Task: estimate the HSE06 on r2SCAN geometries result for an O atom (bonded to 2 In and 1 Zn; 3.55 Å from the defect) at an O vacancy with one H 4.1 Å away (charge -1; as H on metal; the missing O was bonded to 2 In and 2 Zn; the metals nearest to the vacant site are Zn at 1.6 Å, In at 1.8 Å, In at 2.5 Å, In at 3.1 Å and Zn at 3.3 Å) in amorphous oxide of In and Zn in the atomic ratio 1:1 (remark: such values missed their lab check; a learned potential made the glass; metals trap two of the electrons, and in HSE06 such forms are almost never as stable as charge +1).
Answer: nuclear quadrupole coupling constant C_Q of ¹⁷O 4.61 MHz

Q: What does HSE06 give for a N_B-O_N pair in hexagonal boron nitride (expt. lattice, q = 0, sym. Cs)?
A: The mean O–B distance (defect O to 2 B neighbours) is 1.375 angstrom and the interatomic distance d_N–N from the defect N, averaged over 2 adjacent N atoms is 1.395 angstrom.